[r2SCAN+rVV10] TiMo3Se2Te6 [P3m1]: formation energy = -0.51 eV per atom
[WC] ordered RuSi0.5Ge0.5 [P3m1] (remark: doubtful: it includes the strain energy of another functional's geometry): formation energy = -0.43 eV per atom
[r2SCAN] ScCuO3 [R-3c]: formation energy = -2.07 eV per atom
[PBEsol] ScWO4 [Cmmm]: formation energy = -2.69 eV per atom